Simulation summary

| Compound | Space group | System | Functional | Remark | Result |
|---|---|---|---|---|---|
| m-ZrO2 | - | Ga–Mg complex (Ga_Zr–Mg_Zr) | hybrid DFT (HSE06) | the host may rearrange around Ga_Zr–Mg_Zr(-1) | metastable (1-/2-) charge transition level above the VBM 2.27 eV; metastable (1-/2-) charge transition level below the CBM 2.94 eV |
| Y3CuO6 | P-1 | substitutional N impurity at the O site (N_O), Wyck. 2i, x/a = 0.15, y/b = 0.29, z/c = 0.39 | r2SCAN with HSE06 band edges | - | zero-phonon transition energy for hole capture by the q = -1 defect 2.01 eV; reorganization energy for hole capture by the q = -1 defect 0.65 eV; mean phonon energy of the q → q + 1 hole-capture transition with q = -1 42 meV; lower bound on the Huang–Rhys factor S for hole capture in charge state -1 15.4; classical hole capture barrier (q = -1) 0.72 eV; peak emission energy Eem for hole capture at charge -1 (if radiative) 1.37 eV |
| MgZnSe2 | Pna21 | vacancy on the Mg sublattice (V_Mg) | r2SCAN+rVV10 with HSE06 band edges | - | zero-phonon energy for electron capture at a centre of charge -1 1.55 eV; relaxation energy E_rel (electron capture, initial charge -1) 0.42 eV; average phonon energy for electron capture in charge state -1 24 meV; lower-bound Huang-Rhys factor for capture of an electron by the defect with charge -1 17.3; classical ΔEb for nonradiative electron capture at charge -1 0.77 eV; emission maximum assuming radiative electron capture by a center of charge -1 1.13 eV |
| Mg2Si5N8 | Cc | (001) surface, ending in Si over Mg, from the bulk band edges | DFT (r2SCAN) | - | valence band maximum below the vacuum level 5.76 eV |
| 2H-WSe2 | P63/mmc | substitutional Ag impurity at the W site (Ag_W), in the growth environment that most promotes this defect | r2SCAN+rVV10 with HSE06 band edges | further charges may be stable | E_f(q = -4, EF = E_VBM) 9.12 eV |
| Cs3CoBr5 | I4/mcm | (101) surface, ending in half a plane of Br over Br and Cs | r2SCAN+U+rVV10 | - | energy of occupied surface states above the valence band maximum 0.83 eV; E_CBM − ESS (lowest unoccupied surface state) 0.11 eV; scalar surface stress ½ Tr f (positive if tensile) 0.1 N/m |
| ZnSi0.375Ge0.625N2 | Pna21 | random alloy | hybrid DFT (HSE06) | - | theoretical band gap with SOC 3.90 eV; theoretical band-gap bowing 0.32 eV |
| Bi3NbO7 | C2221 | (001) surface, ending in Bi2O3 over O, from the bulk band edges | hybrid DFT (HSE06) | - | valence band maximum below the vacuum level 5.18 eV |
| stannite Cu2CdSnS4 | - | Cu-on-Sn antisite defect (Cu_Sn) | r2SCAN with HSE06 band edges | further charges may be stable | number of unpaired electrons in the 0 charge state 1; number of unpaired electrons in the -1 charge state 2 |
| La2Ti4O11 | C2/c | (100) surface plane, terminated by O over La | DFT (r2SCAN) | - | energy of occupied surface states above the valence band maximum 0.25 eV; scalar surface stress ½ Tr f (positive if tensile) -0.3 N/m |
| K2MgH4 | I4/mmm | vacancy on the Mg sublattice (V_Mg), host decomposition products as atomic reservoirs | r2SCAN with HSE06 band edges | - | defect formation energy at mid-gap 2.63 eV |
| Bi3B5O12 | Pnma | Ce on Bi's site, site 8d at 0.01 0.51 0.6 | r2SCAN+rVV10 with HSE06 band edges | - | zero-phonon energy for electron capture at a centre of charge +1 2.62 eV; relaxation energy E_rel (electron capture, initial charge +1) 1.00 eV; average phonon energy for electron capture in charge state +1 70 meV; lower-bound Huang-Rhys factor for capture of an electron by the defect with charge +1 14.4; classical ΔEb for nonradiative electron capture at charge +1 0.65 eV; emission maximum assuming radiative electron capture by a center of charge +1 1.62 eV |
| low-temperature GeS2 | Fdd2 | (111) surface plane, terminated by S over Ge and S and, on the other side, terminated by S over S and 2 S | r2SCAN+rVV10 | - | surface energy averaged over both terminations 0.27 J/m2; energy of occupied surface states above the valence band maximum 0.33 eV; average isotropic surface stress (positive = tensile) 0.2 N/m |
| ScAlO3 perovskite | - | interstitial H (H_i), in the growth environment that most promotes this defect | r2SCAN with HSE06 band edges | - | E_f(q = +1, EF = E_VBM) -1.36 eV; E_f(q = 0, EF = E_VBM) 4.31 eV; E_f(q = -1, EF = E_VBM) 8.08 eV |
| Gd0.125Sc0.875AlO3 | Pnma | random alloy | hybrid DFT (HSE06) | - | theoretical bandgap 6.55 eV |
| Zr8Sn | I4/mmm | (100) surface, ending in 3 Zr over 3 Zr | DFT (r2SCAN) | - | electron work function 3.10 eV |